With hybrid DFT (HSE06), we obtain for antimony replacing selenium in Pb$_{2}$Cd$_{2}$S$_{3}$Se (R$\bar{3}$m, No. 166) (site fraction 1/4) a substitutional energy of 2.34 eV.
With PET-MAD-S 1.6 (machine-learned potential), we obtain for strontium replacing barium in barium zirconate (I4/mcm, No. 140) (site fraction 1/8) a substitutional energy of 0.26 eV.